Computed values

| crystal | symmetry | case | method | remark | result |
|---|---|---|---|---|---|
| CuAu-type InGaAs2 | - | vacancy–S defect pair (V(In)–S(As)), q = -2, mostly random alloy modeled by alternating In/Ga (001) layers | r²SCAN | - | q_Bader(As) for one atom 2.8 Å from the defect center -0.52 e; mean QTAIM charge q(As) of 2 atoms 3.0 Å from the centre of the defect -0.52 e; mean QTAIM charge q(Ga) of 2 atoms 3.1 Å from the centre of the defect 0.79 e; q_Bader(In) for one atom 3.1 Å from the defect center 0.81 e; mean QTAIM charge q(As) of 2 atoms 4.1 Å from the centre of the defect -0.70 e; mean QTAIM charge q(Ga) of 2 atoms 4.2 Å from the centre of the defect 0.64 e |
| GaAs | - | Se–Be defect pair (Se(As)–Be(Ga)), defect charge of 0 | r²SCAN | - | mean QTAIM charge q(As) of 3 atoms 2.9 Å from the centre of the defect -0.93 e; mean QTAIM charge q(Ga) of 3 atoms 3.2 Å from the centre of the defect 0.72 e; mean QTAIM charge q(Ga) of 5 atoms 4.1 Å from the centre of the defect 0.66 e; mean QTAIM charge q(Ga) of 3 atoms 4.9 Å from the centre of the defect 0.67 e; mean QTAIM charge q(As) of 2 atoms 5.1 Å from the centre of the defect -0.67 e |
| zinc-blende AlAs | F-43m | Be on Al's site, charge -1 | r²SCAN | - | mean QTAIM charge q(As) of 4 atoms 2.3 Å from the centre of the defect -1.99 e; mean QTAIM charge q(Al) of 3 atoms 3.9 Å from the centre of the defect 1.98 e; mean QTAIM charge q(Al) of 9 atoms 4.0 Å from the centre of the defect 1.99 e |
| Mo | Im-3m | cleavage through a sheet of As on Mo sites in the (100) plane, 2.52 As per nm² or 1 per 4 primitive cells of the plane, neutral cell, cut between atomic planes 1.58 Å apart, with As in the crystal before cleaving | r²SCAN | r2SCAN probably overstates the clean faces' magnetism | q_Bader(As) -0.81 e; shortest As-Mo interatomic distance 2.746 angstrom; length increase ΔL perpendicular to the sheet 0.00 angstrom |